We ran hybrid DFT (HSE06) on Be on C's site next to Sn on C's site in C in Fd-3m (charge +1, spin 1/2, about Cs symmetry, nucleus: Be with 6 C at 1.67 to 1.85 Å and 1 Sn at 2.08 Å, part of the defect, 3.55 Å from the atom with the most spin) and found that its isotropic ⁹Be hyperfine coupling a is 1.02 MHz, its axial ⁹Be hyperfine coupling b (A∥ = a + 2b) is -0.92 MHz, its quadrupole coupling eQVzz/h of ⁹Be is 1.25 MHz, its field-gradient asymmetry η is 0.55, its net spin on the atom (in its Voronoi cell) is 0.021 electrons and its net p spin on the atom (in its PAW sphere) is 0.019 electrons.